- Sc4Y4As4BiSb3 (R3m): HSE06 excess enthalpy over a mechanical mixture of R3m ScYAsSb and R3m ScYAsBi 0.892 meV/atom